Computed values

*PF2 → *PF + *F on RuAl(100) (Al-terminated) | optB88-vdW//rev-vdW-DF2 (remark: not checked against measurements) | reaction energy (each species adsorbed separately): -1.61 eV
ferroelectric orthorhombic hafnium oxide, Si-on-Hf substitution, charge +1, spin 1/2, about C1 symmetry, nucleus: Hf with 7 O at 2.00 to 2.72 Å, 2.72 Å from the atom with the most spin | r2SCAN on HSE06 geometries (remark: the electron may be partly the host's own) | net spin on the atom (in its Voronoi cell): -0.003 electrons